First-principles data

At the GGA-PBEsol level, a (001) thin film of Cr₂ZrS₄ (thickness: approx. 11 Å, indexing: ordered cell, substitution: Se for outermost S) shows a DOS near E_F (about ±0.2 eV) of 0.617 states/eV per atom, a spin polarization near E_F of 23.71 % and a largest local magnetic moment (spin contribution) of 1.607 Bohr magnetons.

According to HSE06, a (010)-oriented surface of monoclinic ordered In₀.₄Al₀.₆P₀.₈Sb₀.₂ in Cm (4.1 Å thick film) has a specific surface energy of 0.57 J m⁻².